Calculations on a Ga atom (bonded to 4 O at 1.84 to 1.89 Å) (the lower in coupling of 2 such) in amorphous phase of InGaZnO₄ (270 K/ps quench) (undefected host, quenched structure no. 1) with LAK on r2SCAN geometries (remark: such values missed their lab check; a learned potential made the glass) yield a ⁷¹Ga QCC (C_Q) of -15.7 MHz.
Calculations on the reaction O-[C5H13O2Si]* + HfCl4 → O-HfCl3* + [C5H13O2Si]Cl at a full inhibitor layer of trimethoxy(propyl)silane (bound by Si(nPr)(OMe)3 + H* → SiC5H13O2* + CH4O; 2.8 per nm²), less one molecule per cell, on amorphous SiO₂ with 4.1 OH/nm² (cell footprint 1.45 nm²) with rev-vdW-DF2//r2SCAN+rVV10 (remark: not checked against measurements; an unconfirmed saddle; one patch of a glass that a learned potential made; the slab has a lower form) yield an apparent barrier (transition state vs. separated reactants) of 1.05 eV and an ETS − EIS, with the adsorbed state as initial state (IS) of 2.09 eV.